At the PBEsol on HSE06 geometries level, O on N's site next to S on N's site in BN in F-43m (charge +1, spin 1/2, about Cs symmetry) (remark: this charge is never the stable one) shows a total boron spin population of 0.71 electrons, a total nitrogen spin population of 0.16 electrons, a total oxygen spin population of 0.07 electrons and a total sulfur spin population of 0.06 electrons.